Simulation summary

crystal & symmetry & theory & modulus of rigidity (Hill average) [GPa] & polycrystalline Young's modulus (Hill) [GPa] & C11 [GPa] & C12 [GPa] & C13 [GPa] & C33 [GPa] \\
\hline
MgLa$_{2}$GeO$_{6}$ & P4/mmm & SevenNet-l3i5 (machine-learned potential) & 90.97 & 230.0 & 292.1 & 93.92 & 101.4 & 285.7 \\